DFT results

Compound & Case & Method & Remark & Transition-state Hirshfeld charge of the reacting nitrogen atom [e] & Transition-state Hirshfeld charge of the reacting oxygen atom [e] & Transition-state Hirshfeld charge of the reacting hydrogen atom [e] \\
\hline
amorphous Si3N4 with 4.3 NH2 and 4.3 NH per nm² & etch step (*N)Si(OH)3 + H2O(g) → *NH + Si(OH)4(g) (H2O breaking the last Si-N back bond; once the site has reacted with 2 H2O), at the Si that starts bonded to O at 1.62, O at 1.64, O at 1.64 and N at 1.75 Å, whose 1.75 Å bond breaks, 1.16 nm² cell & r2SCAN+rVV10 & one patch of a glass that a learned potential made; one site of one small amorphous model; the surface is metastable, as it has a lower form & -0.32 & -0.18 & 0.09 \\